Simulation summary

With r²SCAN+rVV10 with HSE06 band edges, we obtain for PtSeTe on WTeS a conduction-band edge of the top layer above that of the bottom layer of 0.558 eV. With r²SCAN+rVV10, we obtain for a film of hexagonal MoTe₂(0001) on orthorhombic InBr(111) a work per unit area to separate the interface into two free surfaces of 0.32 J/m^2, a shortest nearest-neighbor distance across the interface of 3.44 Å and an interface dipole potential of -0.06 eV. With r²SCAN with HSE06 band edges, we obtain for HfO₂ with a largely disordered LaOs overlayer, with 7 interfacial O atoms per nm² (remark: a learned potential made the glass; doubtful) a Schottky barrier height for holes of 4.365 eV. With r²SCAN+rVV10 with HSE06 band edges, we obtain for P-43m Cu3TaSe4(110) on P-421m AgYTe2(100) a valence-band edge of the film above that of the substrate of -0.02 eV and a conduction-band edge of the film above that of the substrate of 0.94 eV. With r²SCAN with HSE06 band edges, we obtain for largely disordered LaNb on amorphous HfSiO4 with 2 O/nm² between them (remark: a learned potential made the glass; doubtful) a Schottky barrier height for holes of 5.036 eV. Calculations on a film of tetragonal Mo₃B₂(201) on tetragonal AgAlS₂(101) with r²SCAN+rVV10 (remark: this method failed a lab check: work of separation) yield a work per unit area to separate the interface into two free surfaces of 1.77 J/m^2. With r²SCAN+rVV10, we obtain for a film of hexagonal Ti₃SiC₂(0001) on rhombohedral Bi₂Se₃(0001) (remark: this method failed a lab check: work of separation) a work per unit area to separate the interface into two free surfaces of 3.15 J/m^2. With r²SCAN with HSE06 band edges, we obtain for CoAl on InAlAs2(001) (remark: this method failed a lab check: a barrier's change between two contacts on one III–V crystal; this method failed a lab check: a barrier's change between two nitrides or other such compounds on Si or Ge) a Schottky barrier height for electrons of 0.50 eV and a Schottky barrier height for holes of 0.86 eV. Calculations on a film of cubic ScF₃(110) on orthorhombic Bi₂TeO₅(100) with r²SCAN+rVV10 yield a work per unit area to separate the interface into two free surfaces of 1.00 J/m^2, a shortest nearest-neighbor distance across the interface of 2.15 Å and an interface dipole potential of 2.90 eV. With r²SCAN+rVV10, we obtain for a film of orthorhombic Ti₃B₄(001) on hexagonal Tl(101̄1) a work per unit area to separate the interface into two free surfaces of 1.84 J/m^2, a shortest nearest-neighbor distance across the interface of 2.86 Å and a ΔΦ (film relative to the substrate) of 0.29 eV. Calculations on Ta3Au on α-Ga2O3(11-20) with r2SCAN yield an interfacial energy γ of -2.02 J/m^2. Calculations on the Cd(0001)–HfO₂(101) (tetragonal zirconia type) interface with r²SCAN+rVV10 yield a metal–substrate distance of 2.60 Å.